First-principles data

[PBEsol] BaTaO3 [Pm-3m]: bulk elastic modulus = 196 GPa
[PET-OMat-S (machine-learned potential)] Fe2Co2PtNi7 [No. 25]: bulk elastic modulus = 172 GPa
[PBE] GeSi11 [No. 115]: bulk elastic modulus = 87 GPa
[PBEsol] Li3Ag3Sn2 [No. 47]: bulk elastic modulus = 51 GPa
[PBEsol] K3BiO3 [No. 198]: bulk elastic modulus = 20 GPa
[PET-OMAD-S (machine-learned potential)] InGa2Al3As3P3 [No. 1]: bulk elastic modulus = 70 GPa
[EAM (force field)] Cu: bulk elastic modulus = 140 GPa [measured: bulk modulus = 140 GPa (fcc)]
[PET-OMAD-S (machine-learned potential)] TaNbC2 [P4/mmm]: bulk elastic modulus = 290 GPa